First-principles data

Li47TcO23N (Pm)
functional: r2SCAN
formation energy from the elements: -1.8 eV atom⁻¹

K3Sc7Zr3Se15 (Cm, no. 8)
functional: PBEsol
formation energy from the elements: -1.6 eV atom⁻¹

GdIn11Ge6Te36 (P1, no. 1)
functional: r2SCAN+rVV10
formation energy from the elements: -0.2 eV atom⁻¹

Mg2ZnO3 (C2/c, no. 15)
functional: r2SCAN+rVV10
formation energy from the elements: -2.5 eV atom⁻¹

Li2CaZrF8 (I-4, no. 82)
functional: HSEsol
formation energy from the elements: -3.8 eV atom⁻¹

Pt4Cu (I4/m)
functional: r2SCAN
formation energy from the elements: -0.1 eV atom⁻¹

LiBaTeF (P4/nmm, no. 129)
functional: r2SCAN+rVV10
formation energy from the elements: -2.6 eV atom⁻¹

Ti9Pt2C8 (R-3m, no. 166)
functional: r2SCAN
formation energy from the elements: -0.9 eV atom⁻¹

Nb2CSe2 (P-3m1)
functional: r2SCAN
formation energy from the elements: -0.9 eV atom⁻¹

Na3Ba2Th3F18 (Cm)
functional: r2SCAN+rVV10
formation energy from the elements: -4.1 eV atom⁻¹

Sc2Ti6TaN11 (P-1, no. 2)
functional: r2SCAN
formation energy from the elements: -1.7 eV atom⁻¹

CsYH4 (P4/nbm, no. 125)
functional: r2SCAN
formation energy from the elements: -0.4 eV atom⁻¹

SeO3 (R-3c, no. 167)
functional: r2SCAN+rVV10
formation energy from the elements: -0.3 eV atom⁻¹
observed: SeO3 (P-421c): formation enthalpy = -39.9 kcal/mol (298 K)

Ni2Au3Zn2Ga (P4/mmm)
functional: r2SCAN
formation energy from the elements: -0.2 eV atom⁻¹

BeTiN2 (Pna2_1, no. 33)
functional: r2SCAN
formation energy from the elements: -1.4 eV atom⁻¹

Re7CN2 (P-6m2, no. 187)
functional: r2SCAN
formation energy from the elements: 0.0 eV atom⁻¹

LiGaO2 (I41/amd)
functional: r2SCAN+rVV10
formation energy from the elements: -2.2 eV atom⁻¹

NbBr2 (I4/m, no. 87)
functional: optB86b-vdW
formation energy from the elements: -0.8 eV atom⁻¹

NaGdOs3Si3 (P4/nmm, no. 129)
functional: r2SCAN
formation energy from the elements: -0.5 eV atom⁻¹

Al2Si2O7 (P4_32_12, no. 96)
functional: r2SCAN
formation energy from the elements: -2.9 eV atom⁻¹
observed: Al2Si2O7 (metakaolinite): formation enthalpy = -792.7 kcal/mol (298 K)

ordered In0.5Al0.5Se (C2/c, no. 15)
functional: r2SCAN+rVV10
formation energy from the elements: -0.8 eV atom⁻¹

TiTa2B6 (P6/mmm)
functional: r2SCAN
formation energy from the elements: -0.9 eV atom⁻¹

YMg5Ge (I4/mmm, no. 139)
functional: r2SCAN
formation energy from the elements: -0.3 eV atom⁻¹

defect chalcopyrite ZnIn2Te4
functional: PBEsol
formation energy from the elements: -0.3 eV atom⁻¹